Computed values

r²SCAN run on Sb at a Σ17(530)[001] STGB of bcc Mo, substituted for Mo where the boundary is most open, one solute atom per 0.87 nm² of grain boundary (remark: this method missed its lab check) finished: segregation energy ΔE_seg from a bulk Mo substitutional site (negative if bound) = -0.87 eV
ωB97X-D3(BJ) run on the gas-phase insertion SiBr4 + SiF2 → SiBr3SiBrF2 finished: Hirshfeld charge on the less positive Si at the reaction site in the product = 0.19 e, Hirshfeld charge on the more positive Si at the reaction site in the product = 0.37 e
RPBE at r²SCAN's lattice run on 4H-silicon carbide, V_C–Mg_Si center, 4H polytype, charge 0, Cs symmetry, local vibrational mode: the 3rd highest of 3, mostly of atoms other than the defect's Mg, in a phonon gap (remark: its lab check passed, but had no case like this) finished: ω_harm = 676 cm^-1
HSE06 (partly with r²SCAN force constants) + T-matrix and Boltzmann transport run on α-Al2O3 [R-3c], interstitial P, charge -1, no free-carrier scattering, averaged over directions (remark: the same calculation in r2SCAN missed its lab check on dopants that give free carriers; the defect's scattering is probably a little low) finished: phononic thermal conductivity at 300 K with 1 × 10¹⁷ defects per cubic centimeter = 37.3 W/mK, 300 K lattice thermal conductivity at a defect density of 1E18 cm-3 = 37.0 W/mK, lattice heat conductivity for 1 × 10¹⁹ defects per cubic centimeter at 300 K = 34.4 W/mK, lattice contribution to the thermal conductivity at 300 K with 1 × 10²⁰ defects per cm³ = 23.3 W/mK, phonon thermal conductivity at 300 K and a defect density of 1 × 10²¹ cm⁻³ = 10.1 W/mK
HSE run on cubic ordered Mg₀.₂₅Zn₀.₇₅Se [P4̄3m], C_Se defect, ordered phase of the alloy finished: shortest C–Se separation, defect charge +3 = 1.94 Å, C off-site displacement, q = +3 = 2.60 Å, shortest C–Se separation, defect charge +1 = 1.96 Å, C off-site displacement, q = +1 = 1.28 Å, shortest C–Zn separation, defect charge 0 = 2.05 Å, C off-site displacement, q = 0 = 0.14 Å
r²SCAN on r²SCAN+rVV10 geometries run on HfO₂ (amorphous, 6.7 surface OH per nm²), F atom (bonded to C, and to Hf of the surface) of intact adsorbed CH2F2, surface concentration Γ = 0.84 nm⁻² (remark: one small patch, and a learned potential made the glass) finished: Bader effective charge of fluorine in the ground state = -0.68 e, Q_Bader of F (final state, incl. core-hole charge) = 0.05 e, screening electrons gained by the adsorbate with the core hole (Bader count, which overstates charge transfer) = 0.10
r²SCAN run on H diffusion along the (112̄4)[11̄00] symmetric tilt grain boundary in hcp Ru (remark: this method missed its lab check) finished: interstitial H E_m ∥ [11̄00] = 0.74 eV, interstitial H E_m ∥ [224̄3̄] = 0.68 eV
B2GP-PLYP-D3(BJ)//ωB97X-D3(BJ) run on the gas-phase ion-pair formation e⁻ + CoCp(C4H6) → CoCp⁻ + 1,3-C4H6⁺ + e⁻, ligand: butadiene (remark: not checked against measurements; the double hybrid and the other functionals disagree; a structure keeps a stray imaginary mode) finished: thermochemical threshold E_th(0 K) = 11.37 eV
r²SCAN run on zinc-blende indium phosphide [F4̄3m], Li_In defect, charge -2, Td symmetry, atom: the defect's Li, with 4 P as neighbours finished: ω_E (stiffest axis, all other atoms clamped) = 380 cm^-1, middle principal Einstein frequency of the atom with the rest of the lattice held fixed = 380 cm^-1, Einstein wavenumber along the softest principal axis (all other atoms fixed) = 377 cm^-1
HSE run on hexagonal lanthanum oxide, Cu_La defect, charge +1, spin 1/2, about C1 symmetry, nucleus: La with 7 O at 2.33 to 2.78 Å, 2.78 Å from the atom with the most spin (remark: a lower, rearranged state exists) finished: atomic spin population (Voronoi partitioning) = -0.005 electrons, local p-channel spin population (PAW-sphere projection) = -0.001 electrons, d-orbital spin population in the atom's PAW sphere = -0.002 electrons, f-projected spin magnetization within the atom's PAW sphere = -0.001 electrons
HSE06 on r²SCAN geometries run on amorphous In-Ga mixed oxide with a molar In-to-Ga ratio of 1:2, O atom (bonded to 2 In and 2 Ga; to 2 In and 1 Ga without the defect; 3.80 Å from the defect) at an O vacancy holding two H (charge +2; as one H on metal and a hydroxyl; the missing O was bonded to 3 Ga; nearest metals Ga at 1.8 Å, Ga at 2.3 Å, Ga at 2.7 Å, Ga at 3.0 Å and Ga at 3.0 Å) (remark: such values missed their lab check; a learned potential made the glass) finished: NQCC C_Q for ¹⁷O = -2.44 MHz
harmonic transition-state theory on RPBE//rev-vdW-DF2 run on CHCCHCHC* → CCHCHC* + CH* on Al-terminated Ni₂Al₃(101̄1) finished: log10 of the forward rate coefficient in s⁻¹ at 200 °C = -1.8, log10 of the forward rate coefficient in s⁻¹ at 300 °C = 0.8, log10 of the forward rate coefficient in s⁻¹ at 400 °C = 2.6, log10 of the reverse rate constant in s⁻¹ at 300 °C, per site at unit coverages = -4.8
r²SCAN run on amorphous Ga-Zn mixed oxide with a molar Ga-to-Zn ratio of 5:1, Ga atom (neighbours O at 1.82, 1.84, 1.86 and 1.87 Å; nearest metal Zn at 2.76 Å; 3.96 Å from the defect) at an O vacancy (charge +2; the missing O was bonded to 2 Ga and 1 Zn; nearest metals Zn at 2.2 Å, Ga at 2.4 Å, Ga at 2.9 Å, Zn at 3.3 Å and Ga at 3.3 Å) (remark: not checked against measurements; a learned potential made the glass; includes a lasting rearrangement of the glass; without the cell's charged background, about 0.2 eV higher per unit of positive charge; with the core hole its sign may differ) finished: initial-state Ga 1s core-level shift (CLS) from the mean Ga binding energy in the defect-free film = 0.28 eV, initial-state ΔBE(Ga 1s) vs. the same atom without the defect = 0.62 eV
r²SCAN ΔSCF on HSE06 geometries run on SiO₂ on (110)-oriented Si₀.₇₅Ge₀.₂₅ strained to match the silicon lattice, O atom (bonded to 2 Si at 1.62 Å with an angle of 141°; 2.0 Å from the defect's centre; 1.8 Å into the amorphous SiO2 from the interface) at a Si dangling bond (backed by two O and one Si) with added F (charge 0; 1.7 Å into the amorphous SiO2 from the interface) in a stack (remark: atoms' shifts narrowly missed their lab check; one small model of the interface) finished: O 1s BE shift (reference: mean peak position inside the amorphous SiO₂, defect absent) = -0.43 eV
DFT-LDA run on polar orthorhombic (Pca21) ZrO2 with C on 3.12% of the anion sites and compensating vacancies on 3.12% of the O sites, stress-free, Zr32C2O60 cell, single domain, axis 1 the long one and 3 along the polarization as counted from fluorite (remark: not checked against measurements) finished: piezoelectric charge constant d33 = -1.8 pm/V, piezoelectric charge constant d31 = 2.3 pm/V, piezoelectric charge constant d32 = -2.9 pm/V, piezoelectric charge constant d15 = 1.2 pm/V, piezoelectric charge constant d24 = 15.5 pm/V, piezoelectric strain coefficient d33,f of a laterally clamped film, along c = -2.10 pm/V
HSE06 on r²SCAN+rVV10 geometries run on single quintuple layer of AlGaTe₃ in the α-In₂Se₃ type with Te-Al-Te-Ga-Te atomic sheets from the bottom, top-tetrahedral reversed form strained to the lattice of the bottom-tetrahedral polar form (remark: not checked against measurements; the polar form is unstable) finished: calculated E_gap = 1.29 eV
HSE06 on r²SCAN+rVV10 geometries run on substrate-free Hf₀.₅Zr₀.₅O₂ film 2 cation layers thick, cut parallel to the (101) plane of the tetragonal P42/nmc crystal, top and bottom each with 4 replacement(s) of one O by 2 F per 45 Å² cell, alternating atomic layers of Hf and Zr, (hkl) in the 3.6 × 3.6 × 5.2 Å setting (remark: not checked against measurements; the film left that phase as it relaxed, and what it became depends on the search) finished: absolute value of the vacuum-level discontinuity across the film = 0.04 eV
HSE run on threefold-coordinated Ge atom bonded to two Ge and one O, close to the Al₂O₃/Ge(001) interface, 0.9 Å into the Ge from interface 1, the upper (001) face of Ge against Al2O3, total charge 0, reaction: Ge-H → bare Ge + H in a nearby bond (remark: one path at one site in one model; the bonds that change differ from those named; not checked against measurements) finished: forward barrier height = 2.09 eV, E_a,rev = 1.52 eV, energy change of the reaction (products minus reactants) = 0.57 eV
r²SCAN+rVV10 run on Ga-La co-doped wurtzite AlN with 12.5% Ga and 12.5% La on the cation sites, stress-free, one Al₃₆Ga₆La₆N₄₈ SQS, homogeneous ferroelectric reversal along the path through the layered-hexagonal nonpolar reference finished: volume per cation at the transition state = 22.53 Å^3, c/a ratio at the transition state = 1.327, calculated E_gap (at the transition state) = 2.21 eV
binary-encounter-Bethe (BEB) theory on G0W0 levels//ωB97X-D3(BJ) run on gaseous NI2, name: nitrogen diiodide (remark: this method missed its lab check) finished: peak electron-impact TICS = 12.6 Å²
r²SCAN run on cubic ScAl [Pm3̄m], K_Sc defect, element-rich limits at μ_i = μ_i(pure element) or where a vacancy formation energy reaches zero, other compounds neglected (remark: not checked against measurements; may not be converged with the cell's size) finished: dissolution energy of K from bulk K (Sc-rich) = 3.07 eV, dissolution energy of K from bulk K (Al-rich) = 2.08 eV
r²SCAN-D4/SMD//B3LYP-D4 run on aqueous oxidation of the Si-C bond in SiF₃-CH₂SiH₃, a cluster model of SiC or SiCO, by H₂O₂, 3 additional explicit water molecules, 1 M etchant, stepwise oxidation (remark: this method missed its lab check; in ωB97M-V/SMD it lies below a neighboring minimum, so is no barrier from that side) finished: Gibbs free energy difference ΔG at 25 °C of transition state 1 (Si-O formation accompanied by H transfer) with respect to the sum of the isolated reactants = 33.5 kJ/mol
HSE06 on r²SCAN geometries run on amorphous In-Ga-Zn-O (In:Ga:Zn = 4:1:1), O atom (bonded to 3 In and 1 Zn; 3.34 Å from the defect) at an O vacancy (charge +2; the missing O was bonded to 4 In; nearest metals In at 2.0 Å, In at 2.3 Å, In at 2.5 Å, In at 2.6 Å and In at 3.1 Å) (remark: such values missed their lab check; a learned potential made the glass; includes a lasting rearrangement of the glass) finished: NQCC C_Q for ¹⁷O = 1.31 MHz
r²SCAN+rVV10//rev-vdW-DF2 run on Rh(CH₂CHCH₂)(CO)₂* → Rh(CH₂CHCH₂)(CO)* + CO* on Rh(211) precovered with 11.2 H atoms/nm², 1.07 nm² of surface per periodic cell (remark: the same calculation in rev-vdW-DF2 missed its lab check on clean surfaces' barriers; the slab's lower magnetic state isn't used) finished: activation barrier relative to the adsorbed reactant = 0.20 eV, transition-state energy relative to the gas-phase reactant = -3.75 eV